Calculated properties

Crystal	Symmetry	Case	Theory	Result	experimental value
PtAgBr6	No. 12	-	mBEEF	N(E) within ~0.2 eV of E_F 0.385 states/eV per atom	-
Mg2Cd2ZnS5	No. 1	-	r²SCAN	volume 23 Å³ per atom	-
methane (CH4)	No. 217	external pressure of 1 GPa	r²SCAN	electron effective mass 0.62 m0	-
ZnCo2CrO6	No. 146	constrained to the ZnMn2CrO6 lattice	TM	net spin moment 0.2 μB/atom	-
InGa4Al2As7	No. 160	-	GFN1-xTB (tight binding)	volume 24 Å³ per atom	-
Mg4CdSe2Te3	No. 160	-	SG4	calculated bandgap 1.2 eV	-
SiGeC2	No. 156	external pressure of 8 GPa	r²SCAN	electron effective mass 0.38 m0	-
MnZn	P4/mmm	-	LDA	N(E) within ~0.2 eV of E_F 0.840 states/eV per atom; mean Fermi velocity ⟨v_F⟩ 3.408 10⁵ m/s; DOS spin polarization near E_F -56.07 %; largest atomic spin magnetic moment 3.026 Bohr magnetons	Mn0.50Zn0.50 (alloy, β1, CsCl type, Pm-3m): ordered moment = 3.4 μB (for Mn, canted, total Mn moment, neutron diffraction)